First-principles data

Q: What does mBEEF give for an O atom occupying a N lattice site (O<sub>N</sub>) in eta-Ti<sub>3</sub>N<sub>2</sub> (sublattice concentration 1/14) (remark: doubtful: it includes the strain energy of another functional's geometry)?
A: The energy of substitution is -1.5 eV.